## Hf2Rh2Al (Immm)
DFT-r2SCAN results
⟨q_Bader⟩(Hf): 1.59 e
⟨q_Bader⟩(Rh): -2.34 e
⟨q_Bader⟩(Al): 1.51 e

## C3Cr4P3V2 (C2/c)
DFT-r2SCAN results
heat of formation: -0.39 eV atom⁻¹

## Au2Pd5Sn (I4/mmm)
DFT-r2SCAN results
electric field gradient (EFG) Vzz at tin nuclei: -3.95 ×10²¹ V/m²
Sn quadrupolar asymmetry parameter ηQ: 0.00

## MgPd14Sn (P4/mmm)
DFT-r2SCAN results
average interband ε₂ between 800 and 2500 nm: 49

## C6H9N7O3 (P-1)
r2SCAN+rVV10 results
heat of formation: -0.21 eV atom⁻¹

## Br6CaCrK (P-31c)
r2SCAN+U+rVV10 results
electron effective mass m*: 22.00 m₀

## AmCrEuO6Sn (F-43m)
r2SCAN+U results
heat of formation: -2.63 eV atom⁻¹

## Co4Hf3Zr (R-3m)
DFT-r2SCAN results
volume-normalised absorption cross-section of a small spherical particle in water over 400–700 nm: 10 μm²/μm³
volume-normalised absorption cross-section of a small spherical particle in water over 700–1350 nm: 7.8 μm²/μm³

## BiI6Li2Rb (R-3)
r2SCAN+rVV10 shifted to the HSE06 gap results
long-wavelength index of refraction: 2.09
electronic dielectric constant: 4.39
refractive index at a wavelength of 589 nm: 2.23
zero-frequency electronic birefringence Δn(0): 0.071
birefringence at a wavelength of 589 nm: 0.100
Abbe value: 10

## CuAuSb2 (Amm2), 121Sb Mössbauer spectrum
DFT-r2SCAN results
average isomer shift relative to InSb: -2.16 mm/s

## BaNiF4 (Cmc21)
r2SCAN+U results
modulus of elasticity in shear: 30.5 GPa
elastic modulus: 78.7 GPa
Poisson's ratio σ: 0.29
density: 5.16 g cm⁻³
bulk modulus of elasticity: 58.9 GPa
A^U: 0.62

## MnNi3Zn4 (Immm)
DFT-r2SCAN results
magnetization: 0.55 T
spin polarisation P(EF): -12 %

## AuLa6Ni2 (Immm)
DFT-r2SCAN results
plasma frequency ωp: 1.91 eV
root-mean-square Fermi velocity: 2.20 ×10⁵ m/s
electrical resistivity times electron MFP: 32.7 ×10⁻¹⁶ Ω m²
minimum plasma energy ħω_p: 1.67 eV
maximum plasma energy ħω_p: 2.11 eV
resistivity–mean free path product along the best axis: 28.2 ×10⁻¹⁶ Ω m²

## Sc3SnTe2 (C2/m)
r2SCAN+rVV10 results
plasma frequency ωp: 3.49 eV
root-mean-square Fermi velocity: 5.63 ×10⁵ m/s
electrical resistivity times electron MFP: 23.1 ×10⁻¹⁶ Ω m²
minimum plasma energy ħω_p: 3.35 eV
maximum plasma energy ħω_p: 3.56 eV
resistivity–mean free path product along the best axis: 22.1 ×10⁻¹⁶ Ω m²

## AgIn6Sc5 (Immm)
DFT-r2SCAN results
Sc 3d PDOS at EF (states/eV/Sc atom): 0.84
Ag 4d PDOS at EF (states/eV/Ag atom): 0.070
In 5s PDOS at EF (states/eV/In atom): 0.028
In 5p PDOS at EF (states/eV/In atom): 0.24

## C8H12Cl4FeN6 (P-1)
DFT-HSE06 results
calculated Eg^dir: 1.80 eV

## Ga5MgRu (P4/mmm), ruthenium-99 Mössbauer spectra
DFT-r2SCAN results
Ru Mössbauer shift δ (w.r.t. Ru metal): -0.41 mm/s
ruthenium nuclear quadrupole coupling e²Qq: 0.40 mm/s
electric field gradient (EFG) Vzz at ruthenium nuclei: 5.22 ×10²¹ V/m²
Ru quadrupolar asymmetry parameter ηQ: 0.00

## AgFeV2O7 (P-1)
r2SCAN+U results
electron effective mass mn* (density of states): 6.3 m₀
CB effective density of states at room temperature: 4e+20 cm^-3
splitting between the lowest CB and the next like-spin CB: 0.00 eV
mh*: 4.1 m₀
hole DOS effective mass: 6.7 m₀
effective density of states in the valence band at room temperature: 4.3e+20 cm^-3

## LaIrAs (P63/mmc)
DFT-r2SCAN results
DOS at the Fermi level (SOC included): 0.90 per eV per atom

## Ba3Ca2In4Sr2 (P-3m1)
DFT-r2SCAN results
avg. Bader vol. (Ba): 34.3 Å3
avg. Bader vol. (Sr): 27.4 Å3
avg. Bader vol. (Ca): 18.7 Å3
avg. Bader vol. (In): 62.2 Å3

## BaMgPt2Ga2 (P-3m1)
DFT-r2SCAN results
volume-normalised absorption cross-section of a small spherical particle in water over 400–700 nm: 26 μm²/μm³
volume-normalised absorption cross-section of a small spherical particle in water over 700–1350 nm: 4.1 μm²/μm³

## Cd3Cl8Cu (C2/m)
r2SCAN+rVV10 results
calculated bandgap energy: 0.53 eV

## C38H34N6O2 (P-1)
r2SCAN+rVV10 results
volume: 9.6 A^3/atom

## Ba10O3Sb4 (I4/mmm)
r2SCAN+rVV10 results
plasma frequency ωp: 2.09 eV
root-mean-square Fermi velocity: 3.62 ×10⁵ m/s
electrical resistivity times electron MFP: 43.1 ×10⁻¹⁶ Ω m²
minimum plasma energy ħω_p: 0.88 eV
maximum plasma energy ħω_p: 2.48 eV
resistivity–mean free path product along the best axis: 31.0 ×10⁻¹⁶ Ω m²

## BaMnS3Sr (Pnma)
r2SCAN+rVV10 results
energy offset ΔE to the next same-spin valence band: 0.00 eV

## BiPt7 (Fm-3m)
DFT-r2SCAN results
volume-normalised absorption cross-section of a small spherical particle in water over 400–700 nm: 13 μm²/μm³
volume-normalised absorption cross-section of a small spherical particle in water over 700–1350 nm: 3.6 μm²/μm³

## K3O7P2Tl (C222_1)
DFT-r2SCAN results
3p-projected electron count per K site in the occupied bands: 6.0
occupied K 3p band centre relative to the VBM: -11.99 eV
6s-projected electron count per Tl site in the occupied bands: 1.8
occupied Tl 6s band centre relative to the VBM: -2.55 eV
6p-projected electron count per Tl site in the occupied bands: 0.5
occupied Tl 6p band centre relative to the VBM: -2.93 eV

## Ca3F2O12Ta4 (R-3m)
DFT-r2SCAN results
B/G ratio: 1.48
longitudinal sound velocity vL: 6.60 km/s
shear wave velocity: 3.93 km/s
average acoustic velocity: 4.35 km/s
ΘD: 545 K
minimum lattice contribution to the thermal conductivity: 1.4 W/(m·K)

## LaScZn2 (P4/mmm)
DFT-r2SCAN results
bulk modulus of elasticity: 61.3 GPa

## RbTlAl2Br8 (R-3)
r2SCAN+rVV10 results
4p-projected electron count per Br site in the occupied bands: 5.4
occupied Br 4p band centre relative to the VBM: -1.47 eV

## ZnMnP2O7 (P-1)
r2SCAN+U results
E_hull: 30 meV/atom
density: 3.83 g cm⁻³

## O6RhSr2Zr (Fm-3m)
DFT-r2SCAN results
D(EF): 0.32 per eV per atom